Li2Sn5 in P4/mbm (r2SCAN structure) was studied in PBEsol + Boltzmann transport with a constant relaxation time (remark: the same calculation in r2SCAN missed its lab check on Hall coefficients for a constant mean free path; a component's sign depends on the scattering that is assumed), where its ordinary low-field Hall coefficient RH for B ∥ a at 295 K (negative for electrons) equals 0.161 ×10⁻¹⁰ m³/C, its ordinary weak-field Hall coefficient at 295 K with the field along the c axis (negative for electron-like carriers) equals 0.590 ×10⁻¹⁰ m³/C and its direction-averaged ordinary low-field Hall coefficient RH at 295 K (negative for electrons) equals 0.304 ×10⁻¹⁰ m³/C.

monoclinic TaS3 in C2/m (r2SCAN-relaxed structure, b < c < a) was studied in r2SCAN + Boltzmann transport with a constant relaxation time (remark: this method missed its lab check on Hall coefficients for a constant mean free path; without dispersion, so weakly bound layers or chains may lie too far apart; the mean Hall coefficient's sign depends on the scattering that is assumed; may not be converged; so anisotropic that a polycrystal's value can lie far from the mean; numerically unsure, as it hardly conducts in one direction), where its direction-averaged ordinary low-field Hall coefficient RH at 295 K (negative for electrons) equals -2.25 ×10⁻¹⁰ m³/C.

Within r2SCAN + spin-orbit coupling + Boltzmann transport with a constant mean free path, cubic Mg2Pd in Fd-3m (crystal structure from r2SCAN) (remark: the same calculation in r2SCAN missed its lab check) is found to have a weak-field ordinary Hall coefficient at 295 K of -0.341 ×10⁻¹⁰ m³/C.